## tetragonal TiAu2 intermetallic (I4/mmm), W_Au, 1 in 18
r2SCAN meta-GGA results
substitution energy E_sub: 1.8 eV

## Zr5Ga2Sb (Fmmm), Sn substituting for Sb, 1 in 4
BEEF-vdW results
substitution energy E_sub: 0.7 eV